First-principles data

CdZn4S4Se [I-4m2], (100) slab, thickness t = 7.8 Å by PBEsol -> EA 3.88 eV
HfIrSn [F-43m] by PBEsol -> ΔEf -0.69 eV atom⁻¹
Hf2TaGe2 [P4/mbm], (100) slab, thickness t = 10.3 Å by SevenNet-0 (machine-learned potential) -> γ_surf 2.18 J m⁻²
Sr2Pd4P3Sb [P-4m2], neutral V_Pd (site 3 of 3), relative to the pure elements, supercell of 30 atoms by PBEsol -> E_f 0.84 eV
SrTa2Nb2O6 [P4/mmm], Mo_Ta, 1/6 substitution by r2SCAN+D3(BJ) -> density of states within about 0.4 eV of the Fermi energy 0.190 states/eV per atom, spin polarization near the Fermi level -7.24 %, net magnetic moment of the simulation cell (spin only) 1.081 Bohr magnetons, maximum local spin moment 0.760 Bohr magnetons
ZrTiSe3Te [P3m1], Ga_Ti, 1/4 substitution by HSE06+D3(BJ) -> density of states within about 0.4 eV of the Fermi energy 0.140 states/eV per atom
In3Sn5 [Pmmm], neutral V_Sn (site 2 of 4), supercell size: 32 atoms by LDA -> density of states within about 0.4 eV of the Fermi energy 0.504 states/eV per atom
CdIn15Se16 [P3m1] by r2SCAN+D4 (remark: doubtful: the moment doesn't fit the electron count, so bands are partly filled on this k-mesh) -> maximum local spin moment 0.040 Bohr magnetons